Calculated properties

Crystal & Symmetry & System & Theory & Remark & Result \\
\hline
Y8CGe3Te4 & R-3m & Sb_Ge center, 1 in 6 & PET-OMAD-S (machine-learned potential) & - & substitutional energy -0.5 eV \\
LaAu6 & C2/c & (100) surface, 7.7 Å film & HSE & doubtful & DOS within ~0.2 eV of EF 0.224 states/eV per atom \\
CN & Pnnm & Co_C center, 1 in 16 & SCAN+rVV10 & - & total spin moment ms of the cell 1 μB; maximum local spin moment 0.581 μB \\
TaSi & Pnma & - & optB88-vdW & - & DOS within ~0.4 eV of EF 0.538 states/eV per atom \\
ordered Ba0.5Sr0.5F & R-3m & (11-20) surface, 4.4 Å film & GGA-PBEsol & - & work function Φ 2.1 eV \\
MgHOF & Pnma & Se substituting for O, 1 in 8 & SevenNet-0 (machine-learned potential) & - & substitutional energy 4.5 eV \\
NaCuZrTe3 & Pnma & (100) surface, 14.7 Å film & HISS & - & computed band gap 0.8 eV \\
AgCrTe2 & R-3m & (10-10) surface, 5.7 Å film & GGA-PBEsol & - & magnetization M 0.8 μB/atom \\
CsAgCl2 & P4/nmm & (100) surface, 5.0 Å film & PET-OMAD-S (machine-learned potential) & - & specific surface energy 0.2 J m-2 \\
PdNi4In & F-43m & Al_In center, 1 in 4 & GGA-PBEsol & - & substitutional energy -0.6 eV \\
Y2RuCo & Fm-3m & (110) surface, 11.8 Å film & HSE & - & computed band gap 0.0 eV \\
ilmenite MgTiO3 & - & Ag_Mg center, 1 in 8 & PET-OMat-S (machine-learned potential) & - & substitutional energy 6.2 eV \\
Ca3SiO4Br2 & P-1 & (010) surface, 14.6 Å film & GGA-PBEsol & - & specific surface energy 0.5 J m-2 \\
Ni3Cu3S8 & R-3m & Li_Cu center (6-fold site), 1 in 6 & r²SCAN & - & lattice parameter a 6.806 Å; lattice constant c 16.41 Å; mean dopant-site bond length (CN = 6) 2.365 Å; ΔV_atom/V_atom -0.138 % \\
ZrTeS4 & P2/m & - & r²SCAN+D3(BJ) & doubtful & electron effective mass 0.29 m_0 \\
Mg2PbSnS4 & P2/m & neutral Sn_i center, 32-atom cell & HSE & - & computed width of the largest electronic gap close to EF 0.616 eV; computed E_LUMO − E_HOMO 0.616 eV \\
Zn2SiO4 & I-42m & (101) surface, 8.1 Å film & SCAN & - & valence band maximum below the vacuum level 7.3 eV \\
A15 Ta3Sn & - & Ni_Ta center, 1 in 24 & r²SCAN & - & lattice parameter a 5.273 Å; mean dopant-site bond length (CN = 14) 3.066 Å; ΔV_atom/V_atom -1.119 % \\
Sr5Zn6 & Cmmm & neutral V_Zn center (site 3 of 3), 33-atom cell, Sr-rich & r²SCAN & - & formation energy 0.4 eV \\
Zr4Ta2C5 & C2/m & (110) surface, 9.3 Å film & LDA & - & work function Φ 2.4 eV \\
Sc2AlSi2 & P4/mbm & - & HSE & - & computed band gap 0.0 eV \\
Ta4Mo2ZnGa3 & Amm2 & - & PET-OMAD-S (machine-learned potential) & - & Debye temperature from elastic constants 374.0 K \\
CaY2Au2CuIn3 & Amm2 & - & r²SCAN & - & DOS within ~0.2 eV of EF 0.375 states/eV per atom \\
ZrTiCu2Si4 & P4mm & neutral Cu_Zr center, 32-atom cell & r²SCAN & - & average displacement of first-nearest-neighbor atoms away from the defect site 0.004 Å; maximum host-atom displacement 0.078 Å \\